| Crystal | Symmetry | Case | Method | Remark | Result |
|---|---|---|---|---|---|
| Ca3CdO4 | #59 | - | DFT-r2SCAN | - | κ_lat along the a axis at 300 K from the phonon Boltzmann equation in r2SCAN 24.60 W/m·K; κ_lat,b (300 K, BTE, r2SCAN) 10.21 W/m·K; lattice thermal conductivity κL in the c direction at 300 K from the phonon BTE with the r2SCAN functional 8.89 W/m·K; r2SCAN BTE mean free path Λ50 at 50% thermal conductivity accumulation at 300 K 128.3 nm; r2SCAN-BTE orientationally averaged lattice thermal conductivity at 300 K in the isotopically pure limit 14.77 W/m·K; proportion of heat-carrying phonon scattering due to four-phonon interactions in an r2SCAN BTE calculation at 300 K 7.3 % |
| SrNi2V2O8 | #110 | - | derived from displacements and Berry phases for the dielectric response (r2SCAN+U) | - | mean wavenumber of the polar vibrational modes 91 cm⁻¹ |
| Ag2CuSbS4 | #121 | - | DFT-HSE06 | - | theoretical direct band gap 0.68 eV |
| Zn2SeS | #115 | - | DFT-r2SCAN | - | mean linear thermal expansion coefficient at 300 K within the full quasi-harmonic approximation (r2SCAN) 7.9 ppm/K; r²SCAN fraction of the positive part of CTE(300 K) compensated by modes with γi < 0 10 % |
| Li2TiN2 | #164 | - | PBEsol-1/2 | - | electronic gap at the PBEsol-1/2 level 2.18 eV |
| CdSnF6 | #148 | - | DFT-r2SCAN | - | net magnetization 0.00 μ_B/atom |
| Cu2SiSe3 | Cc | (101) surface | r2SCAN+D4 | may be polar | surface energy γ 0.56 J m-2 |
| MgCuIn2 | #63 | - | r2SCAN+rVV10, with independent particles | - | film k at 365 nm 3.84; n_film(365 nm) 1.07 |
| ThOs2Ge2 | I4/mmm | - | rev-vdW-DF2 | - | net magnetization 0.00 μ_B/atom |
| NiHfCl6 | P-31c | - | Boltzmann equation in r2SCAN+rVV10 | without scattering by spins | maximum-to-minimum directional phonon thermal conductivity ratio at 300 K from vdW-corrected r²SCAN 3.91; worst-direction phonon thermal conductivity kph at 300 K (Boltzmann transport, r2SCAN) 0.77 W/m·K; directionally averaged lattice thermal conductivity κL at 300 K from the r2SCAN phonon BTE 2.27 W/m·K |
| Cu2MgSiTe4 | #121 | (103) slab | DFT-r2SCAN | - | surface energy γ 0.42 J m-2 |
| Y3AlN | #221 | - | DFT-r2SCAN | - | r.m.s. velocity on the Fermi surface 4.64 10⁵ m/s; a-axis plasma energy ħω_p 3.21 eV; ωp,b 3.21 eV; c-axis plasma energy ħω_p 3.21 eV |
| TbMn4Si2 | #136 | (211) slab | DFT-r2SCAN | - | vacuum work function 4.04 eV |
| Sn7GeO16 | #71 | - | DFT-r2SCAN | - | K0 210 GPa |
| alpha-diarsenic tritelluride | #12 | - | strained cells' stresses (r2SCAN+rVV10) | - | longitudinal modulus used as AMSET input 50 GPa |
| LiMnFeO4 | #74 | - | Boltzmann equation in r2SCAN | - | fractional contribution of intermode tunnelling to κph at T = 300 K from the phonon Boltzmann equation in r2SCAN 3.04 %; mean phonon Γ/ω (r2SCAN, 300 K) 1.6 % |